Calculations on SrCdF4 [I41/a, No. 88] with SevenNet-l3i5 (machine-learned potential) (remark: without LO-TO splitting) yield a highest zone-center phonon frequency of 374 cm⁻¹.
With r2SCAN+rVV10, we obtain for Hf4ZrS8Te2 [P3m1, No. 156] (remark: without LO-TO splitting) a highest zone-center phonon frequency of 329 cm⁻¹.